Ti2WAl5 (Pmmm) by DFT (r2SCAN) → theoretical density 5.550 g/cm3, mean nearest-neighbour distance 2.725 Å, cell length a 3.803 Å, lattice parameter b 4.058 Å, lattice parameter c 8.035 Å, ⟨d⟩ from the W site to its 12 NNs 2.796 Å
CaK2Cl4 (C2/m) by DFT (r2SCAN) → theoretical density 2.142 g/cm3, mean nearest-neighbour distance 2.853 Å, cell length a 13.35 Å, lattice parameter b 4.073 Å, lattice parameter c 8.491 Å, β angle of the conventional unit cell 119.1 °
ScCo3Al4 (Im-3m) by DFT (r2SCAN) → theoretical density 5.148 g/cm3, mean nearest-neighbour distance 2.585 Å, cell length a 5.969 Å, average nearest-neighbor distance around Sc (CN = 8) 2.585 Å, average nearest-neighbor distance around Co (CN = 8) 2.585 Å
Hg3Te2I2 (I2_13) by DFT (r2SCAN) → theoretical density 7.080 g/cm3, mean nearest-neighbour distance 2.868 Å, cell length a 10.14 Å, ⟨d⟩ from the I site to its 3 NNs 3.252 Å; vs experimental value: Hg3Te2I2 (phase not stated): density 7.08 g/cm³ (powder)
PbCdSe2 (P4/mmm) by DFT (r2SCAN) → theoretical density 7.539 g/cm3, mean nearest-neighbour distance 2.973 Å, average nearest-neighbor distance around Pb (CN = 6) 2.974 Å, average nearest-neighbor distance around Cd (CN = 6) 2.974 Å
Pb2STe (R-3m), 2 GPa by r2SCAN+rVV10 → theoretical density 8.249 g/cm3, mean nearest-neighbour distance 3.019 Å, mean first-shell distance at the Pb site 3.037 Å
CuNi2Sn (P4/mmm) by DFT (r2SCAN) → theoretical density 9.609 g/cm3, mean nearest-neighbour distance 2.617 Å, average nearest-neighbor distance around Ni (CN = 12) 2.637 Å, average nearest-neighbor distance around Cu (CN = 12) 2.637 Å
In3Tl2Br3I2 (C2/m) by DFT (r2SCAN) → theoretical density 5.259 g/cm3, mean nearest-neighbour distance 3.230 Å, cell length a 17.02 Å, lattice parameter b 4.742 Å, lattice parameter c 12.02 Å, β angle of the conventional unit cell 125.7 °